NbBaKSe4 [P21/m] by GGA-PBE => E_f -1.31 eV/atom
CuCrO5As [C2/c] by r²SCAN => E_f -1.50 eV/atom
V4Ba3Na4O15 [R-3m] by r²SCAN+U => E_f -2.62 eV/atom
ThYCe6 [I4mm], NSP calculation by r²SCAN => E_f 0.09 eV/atom
CoLa2Ge6 [Pm] by r²SCAN => E_f -0.47 eV/atom
NaNiFeO4 [P2/m] by r²SCAN => E_f -1.42 eV/atom
MnBeSiTe4 [I-4] by r²SCAN+rVV10 => E_f -0.29 eV/atom
FeMn2LiF8 [P-1] by r²SCAN+U => E_f -2.87 eV/atom
lutetium niobate (LuNbO4) [P4/nbm] by r²SCAN => E_f -3.41 eV/atom
KMnBiTe [Cmmm] by GGA-PBE => E_f -0.32 eV/atom
NiMnO3 [R3c] by r²SCAN+U => E_f -1.58 eV/atom
MoMnMg2O6 [R3] by r²SCAN+U+rVV10 => E_f -2.42 eV/atom